Computed values

When a C atom (in C5H5Mg; bonded to H, 2 C and Mg; one of 5 alike) of the adsorbed product of the step O-H* + MgCp2 → O-Mg(C5H5)* + CpH on low-cristobalite SiO2 (101) facet terminated by single silanols at 4.9/nm² (at a coverage of 0.61/nm²) is calculated with PBEsol ΔSCF on r2SCAN+rVV10 geometries (remark: its lab check passed, but had no case like this; the product may have lower forms), the C 1s binding energy (referenced to the vacuum level of the adsorbate-free surface, calibrated to one measured line) is 289.68 eV.
We ran r2SCAN ΔSCF on r2SCAN+rVV10 geometries on a C atom (in C6H19N2Si, which has no bond to the surface; bonded to 3 H and N; C-N 1.49 Å; one of 3 alike) of reacted SiMe2(NMe2)2 (turned into C6H19N2Si (with H from the slab, with no bond to the surface)) on H-covered Ru(0001) (θ = 1 ML, fcc sites) (at a coverage of 0.99/nm²) (remark: its lab check passed, but had no case like this; other products may be lower; the hole is probably overscreened in this small cell; a charge-transfer final state, so the main line may lie higher) and found that its C 1s core-level binding energy (CLBE, Fermi-level reference, aligned to one measured peak) is 287.28 eV.